First-principles data

Formula; Symmetry; Functional; Calculated band gap [eV]
In4AlSb4As; I-4m2; B1WC; 0.43
magnesium mercury zinc telluride MgHgZn2Te4; Fmm2, no. 42; r2SCAN; 1.42